Computed values

At the optB88-vdW on rev-vdW-DF2 geometries level, an ordered monolayer of the thiol C11H24S (R-SH → RS* + ½ H2, R = undecyl) on clean Cu(100) (2-molecule cell, 4.51 molecules/nm²) (remark: not checked against measurements; noisy by about 0.05 eV) shows a work function of the uncoated surface of 4.85 eV.
According to optB88-vdW on rev-vdW-DF2 geometries, an ordered monolayer of the phosphonic acid C12H11O3P (R-PO(OH)2 → RPO3H* + ½ H2, R = biphenyl-4-yl) on bare (100)-oriented TiN surface (2-molecule cell, 3.2 molecules/nm²) (remark: not checked against measurements; noisy by about 0.05 eV) has a work function of the uncoated surface of 3.19 eV.